First-principles data

CaMgGeO4 (Pnma) by strained cells' levels (r2SCAN, without spin-orbit coupling) → deformation potential E_def of the valence band 1.7 eV